loss of one H atom from adsorbed W(CH3)2 to the W(110) surface, leaving W(CH2)(CH3)* and H* by rev-vdW-DF2 (remark: this method missed its lab check) → forward barrier Ea,fwd, referenced to the adsorbed reactant 0.40 eV
loss of one H atom from adsorbed CH3CHOH to the Cu(111) surface, leaving CH3CHO* and H* by RPBE//rev-vdW-DF2 → forward barrier Ea,fwd, referenced to the adsorbed reactant 0.36 eV
CCCCC(a) → CCCC(a) + C(a) on a tetragonal WSi2(112) slab terminated by Si by RPBE//rev-vdW-DF2 (remark: the surface itself rearranges; the saddle has no imaginary mode on a rigid slab) → forward barrier Ea,fwd, referenced to the adsorbed reactant 1.72 eV
Pt(CH2CHCH)* → Pt* + CH2CHCH* on the Si-terminated PtSi(011) surface (b < a < c) by rev-vdW-DF2 (remark: this method missed its lab check) → forward barrier Ea,fwd, referenced to the adsorbed reactant 0.22 eV
the reaction CH3NCH2* → CH3NCH* + H* on Mo(321) by rev-vdW-DF2 (remark: this method missed its lab check) → forward barrier Ea,fwd, referenced to the adsorbed reactant 0.46 eV, transition-state level on the energy profile, with the gas-phase reactant as zero -2.19 eV
dissociation of adsorbed CO into C and O adatoms on Rh(211) at an initial O coverage of 7.5 nm⁻², A = 1.07 nm² by rev-vdW-DF2 (remark: this method missed its lab check on clean surfaces' barriers; the layer rearranges into a higher form than its reference, and a lower one may exist; the barrier may be too low, as DFT didn't follow the whole path) → forward barrier Ea,fwd, referenced to the adsorbed reactant 2.81 eV, activation barrier for the back reaction starting from separately adsorbed products 1.41 eV, transition-state level on the energy profile, with the gas-phase reactant as zero 1.14 eV, change in transition-state energy from the clean surface, with both energies relative to the gas 1.61 eV
elementary step cyclo[CH(SiCl)CHCHCHCH]* ⟶ cyclo[CH(Si)CHCHCHCH]* + Cl* on the Si-terminated (111) facet of TiSi2 in the C54 structure by rev-vdW-DF2 (remark: this method missed its lab check) → forward barrier Ea,fwd, referenced to the adsorbed reactant 0.61 eV
the reaction Mo((CH3)3CN)2(N(CH3)2)2* → Mo((CH3)3CN)2(N(CH3)2)* + N(CH3)2* on Mo/N-terminated β-Mo2N(001) by rev-vdW-DF2 (remark: this method missed its lab check; the program warned about an electronic state) → forward barrier Ea,fwd, referenced to the adsorbed reactant 0.80 eV, transition-state level on the energy profile, with the gas-phase reactant as zero -4.65 eV
OSiO* → SiO* + O* step on the Si-terminated IrSi(011) slab (axes b < a < c) by rev-vdW-DF2 (remark: this method missed its lab check) → forward barrier Ea,fwd, referenced to the adsorbed reactant 1.31 eV
H2(ads) → 2 H(ads) on Ir(111) with 16.5 preadsorbed Si atoms per nm², A = 1.03 nm² by r2SCAN+rVV10//rev-vdW-DF2 (remark: the same calculation in rev-vdW-DF2 missed its lab check on clean surfaces' barriers; the surface itself rearranges; the layer has a lower arrangement that the search missed; the layer is metastable) → forward barrier Ea,fwd, referenced to the adsorbed reactant 0.69 eV
reaction Al(Cp)* → Al* + (Cp)* on Al-terminated Al3Ti(110) by optB88-vdW//rev-vdW-DF2 (remark: the same calculation in rev-vdW-DF2 missed its lab check) → forward barrier Ea,fwd, referenced to the adsorbed reactant 0.77 eV, transition-state level on the energy profile, with the gas-phase reactant as zero -1.09 eV
dissociation of adsorbed CH2N into CH2* and N* on Si-terminated CoSi2(111) by RPBE//rev-vdW-DF2 → forward barrier Ea,fwd, referenced to the adsorbed reactant 2.00 eV
reaction Ir(C2H4)(Cp)* → Ir(Cp)* + C2H4* on Al/Ir-terminated IrAl(110) by optB88-vdW//rev-vdW-DF2 (remark: the same calculation in rev-vdW-DF2 missed its lab check) → forward barrier Ea,fwd, referenced to the adsorbed reactant 1.14 eV
the reaction Ti(HI)NI2* → TiNI2* + HI* on N/Ti-terminated TiN(100) by RPBE//rev-vdW-DF2 (remark: a bond is so stretched that an adsorbate may be little more than its pieces) → forward barrier Ea,fwd, referenced to the adsorbed reactant 0.20 eV
dissociation of adsorbed AlHF2 into AlHF* and F* on Al-terminated Al3Ta(110) by r2SCAN+rVV10//rev-vdW-DF2 (remark: the same calculation in rev-vdW-DF2 missed its lab check; the top lies below the separated reactants or products) → forward barrier Ea,fwd, referenced to the adsorbed reactant 0.78 eV, transition-state level on the energy profile, with the gas-phase reactant as zero -1.61 eV
dissociation of adsorbed CH3NH2 into CH2NH2* and H* on Si-terminated NiSi2(111) by rev-vdW-DF2 (remark: this method missed its lab check) → forward barrier Ea,fwd, referenced to the adsorbed reactant 2.02 eV, transition-state level on the energy profile, with the gas-phase reactant as zero 0.94 eV
breakdown of Si(CH3)2(OH) already adsorbed on ruthenium (0001) into Si(CH3)(OH)* and CH3* by optB88-vdW//rev-vdW-DF2 (remark: the same calculation in rev-vdW-DF2 missed its lab check) → forward barrier Ea,fwd, referenced to the adsorbed reactant 0.30 eV
scission of SiFI3* into SiI3* and F* on the (100) face of the δ phase of Ni2Si terminated by Ni (axes b < a < c) by optB88-vdW//rev-vdW-DF2 (remark: the same calculation in rev-vdW-DF2 missed its lab check; only an estimate, as no saddle converged; further bonds break past the saddle) → forward barrier Ea,fwd, referenced to the adsorbed reactant 0.56 eV, transition-state level on the energy profile, with the gas-phase reactant as zero -1.27 eV
reaction cyclo[C(CH2CH3)(Si)CHCHCHCH]* → (EtCp)* + Si* on Ru/Si-terminated CsCl-type RuSi(110) by RPBE//rev-vdW-DF2 → forward barrier Ea,fwd, referenced to the adsorbed reactant 0.52 eV
the reaction CH3NCH* → CH3NC* + H* on Co/Si-terminated CoSi(100) by r2SCAN+rVV10//rev-vdW-DF2 (remark: the same calculation in rev-vdW-DF2 missed its lab check; the slab's lower magnetic state isn't used) → forward barrier Ea,fwd, referenced to the adsorbed reactant 0.99 eV
dissociation of adsorbed MoO(OH) into adsorbed MoO2 and H on Mo/Si-terminated tetragonal MoSi2(110) by optB88-vdW//rev-vdW-DF2 (remark: the same calculation in rev-vdW-DF2 missed its lab check) → forward barrier Ea,fwd, referenced to the adsorbed reactant 0.93 eV
dissociation of adsorbed Al(C2H5)F into adsorbed Al(C2H5) and an adsorbed F atom on Al-terminated γ-TiAl(110) by r2SCAN+rVV10//rev-vdW-DF2 (remark: the same calculation in rev-vdW-DF2 missed its lab check; the slab's lower magnetic state isn't used) → forward barrier Ea,fwd, referenced to the adsorbed reactant 0.52 eV
Al(CH3CH(CH2)CH3)F* → AlF* + CH3CH(CH2)CH3* on the Al/Rh-terminated RhAl(110) surface by rev-vdW-DF2 (remark: this method missed its lab check) → forward barrier Ea,fwd, referenced to the adsorbed reactant 0.52 eV
C2H4* → CH2CH* + H* on Al/Co-terminated CoAl(110) by r2SCAN+rVV10//rev-vdW-DF2 (remark: the same calculation in rev-vdW-DF2 missed its lab check; the slab's lower magnetic state isn't used) → forward barrier Ea,fwd, referenced to the adsorbed reactant 0.30 eV, transition-state level on the energy profile, with the gas-phase reactant as zero -1.39 eV
scission of SiCl3CH3* into SiCl2CH3* and Cl* on Si-terminated MnP-type RhSi(011) (cell axes ordered b < a < c) by r2SCAN+rVV10//rev-vdW-DF2 (remark: the same calculation in rev-vdW-DF2 missed its lab check) → forward barrier Ea,fwd, referenced to the adsorbed reactant 1.19 eV, transition-state level on the energy profile, with the gas-phase reactant as zero 0.66 eV
the reaction AlBr2* → AlBr* + Br* on Al/Sc-terminated Al3Sc(111) by RPBE//rev-vdW-DF2 → forward barrier Ea,fwd, referenced to the adsorbed reactant 0.10 eV
reaction CNH* → NH* + C* on N-terminated ε-TaN(10-11) by optB88-vdW//rev-vdW-DF2 (remark: the same calculation in rev-vdW-DF2 missed its lab check) → forward barrier Ea,fwd, referenced to the adsorbed reactant 1.38 eV
reaction Sc(CH3NC(CH3)NCH2)(Me-amd)* → Sc(Me-amd)* + CH3NC(CH3)NCH2* on Sc/Si-terminated ScSi(010) (axes c < a < b), Me-amd: N,N'-dimethylacetamidinate by r2SCAN+rVV10//rev-vdW-DF2 (remark: the same calculation in rev-vdW-DF2 missed its lab check; the program warned about an electronic state) → forward barrier Ea,fwd, referenced to the adsorbed reactant 2.12 eV
CH3CHCH* → CH3CCH* + H* on Ni/Si-terminated NiSi(111) by r2SCAN+rVV10//rev-vdW-DF2 (remark: the same calculation in rev-vdW-DF2 missed its lab check) → forward barrier Ea,fwd, referenced to the adsorbed reactant 1.37 eV
CH3NH* → CH3* + NH* on the Si-terminated ZrSi2(021) surface (c < a < b) by r2SCAN+rVV10//rev-vdW-DF2 (remark: the same calculation in rev-vdW-DF2 missed its lab check) → forward barrier Ea,fwd, referenced to the adsorbed reactant 2.46 eV
the reaction cyclo[CH2CH2CHCHCH]* → CpH* + H* on Si-terminated NbSi2(10-12) by r2SCAN+rVV10//rev-vdW-DF2 (remark: the same calculation in rev-vdW-DF2 missed its lab check; the surface itself rearranges; the barrier may be far too high, as the path may not begin at the reactant's lowest pose) → forward barrier Ea,fwd, referenced to the adsorbed reactant 1.40 eV